Calculations on C14H10N4S4 [C2/m] (-3.6% uniaxial strain along [001], other dimensions held) with rVV10 yield a density of states within about 0.4 eV of the Fermi level of 0.176 states/eV per atom, an energy relative to the unstrained cell of 3.656 meV/atom and a uniaxial stress, positive in tension of -3.340 GPa.
Calculations on C1 Hf4 N3 [C2/c] (+1.5% shear strain between [010] and [100]) with LAK yield a density of states within about 0.4 eV of the Fermi level of 0.251 states/eV per atom.
With DFT-PBEsol, we obtain for As4 Hf1 Nb1 Ti4 Zr2 [Amm2] a density of states within about 0.4 eV of the Fermi level of 0.627 states/eV per atom.
Calculations on Cr1 Pt4 [P1̄] (-2.4% biaxial strain in the (100) plane) with MGGAC yield a density of states within about 0.4 eV of the Fermi level of 1.048 states/eV per atom and a largest spin moment on one atom of 3.138 μB.
With DFT-r2SCAN, we obtain for ZrTaCoNi3 [Cm] (Cm order with 42% unlike pairs) a density of states within about 0.4 eV of the Fermi level of 1.035 states/eV per atom and an energy relative to the R3m order of -0.791 meV/atom.
Calculations on Hf1 Nb1 Si2 Ta1 W1 [Cm] with DFT-r2SCAN yield a density of states within about 0.4 eV of the Fermi level of 0.586 states/eV per atom.
Calculations on Ni1 S1 Se1 [P2₁3] with DFT-PBEsol yield a density of states within about 0.4 eV of the Fermi level of 0.647 states/eV per atom.
With DFT (LDA), we obtain for Li2 O3 Ru1 [C2/m] (C2 order with 50% unlike pairs) a density of states within about 0.4 eV of the Fermi level of 0.492 states/eV per atom.
Calculations on Pt4Ni3PdAu4Al4 [I4mm] (on the lattice of Pt4Ni3PdAu4Ga4) with DFT-HSE06 yield a density of states within about 0.4 eV of the Fermi level of 0.250 states/eV per atom.
Calculations on Cu1 In1 Ni8 Sn2 [P3m1] with DFT (LDA) yield a density of states within about 0.4 eV of the Fermi level of 0.871 states/eV per atom.
With DFT-PBEsol, we obtain for Al5 As7 P1 Sb3 [R3m] a density of states within about 0.4 eV of the Fermi level of 0.228 states/eV per atom.
Calculations on Ca1 Ir3 Rh1 Sr1 [R3̄m] with SG4 yield a density of states within about 0.4 eV of the Fermi level of 0.992 states/eV per atom.
With DFT-PBEsol, we obtain for Ag1 In2 Sc1 [P4/mmm] (P4/mmm order with 67% unlike pairs) a density of states within about 0.4 eV of the Fermi level of 0.545 states/eV per atom.
With DFT (LDA), we obtain for ordered Hf₀.₂Ti₀.₈Se₂ [P3̄m1] a density of states within about 0.4 eV of the Fermi level of 0.370 states/eV per atom.
Calculations on Ti2Ru2CoCuAl2 [I-4] with DFT-PBEsol yield a density of states within about 0.4 eV of the Fermi level of 0.462 states/eV per atom and an energy relative to the P-4m2 order with 100% unlike pairs of -17.29 meV/atom.
With MVS, we obtain for Ba3 Hf1 O9 Sc2 [P3̄m1] (+1% biaxial strain in the (0001) plane) a density of states within about 0.4 eV of the Fermi level of 0.804 states/eV per atom.